Meep, on r²SCAN with the gap of HSE06 gives barium zincate in P3121 an efficiency of one zone of a flat lens at a wavelength of 532 nm of 23 %.
Meep, on r²SCAN+rVV10 with the gap of HSE06 gives magnesium orthotellurate in R-3 an efficiency of one zone of a flat lens at a wavelength of 532 nm of 15.2 %.
Meep, on r²SCAN with the gap of HSE06 predicts that spinel Lu2MgS4 has an efficiency of one zone of a flat lens at a wavelength of 532 nm of 50.9 %.
Meep, on r²SCAN with the gap of HSE06 predicts that orthorhombic calcium titanate has an efficiency of one zone of a flat lens at a wavelength of 532 nm of 47.1 %.
Meep, on r²SCAN with the gap of HSE06 gives CaLiMgN3Si in C2/m an efficiency of one zone of a flat lens at a wavelength of 532 nm of 31.6 %.
Meep, on r²SCAN with the gap of HSE06 predicts that Ga2GeMgN4 in I-42m has an efficiency of one zone of a flat lens at a wavelength of 532 nm of 41.9 %.
Meep, on r²SCAN with the gap of HSE06 predicts that Sc2TiO5 in Pnma has an efficiency of one zone of a flat lens at a wavelength of 532 nm of 36.9 %.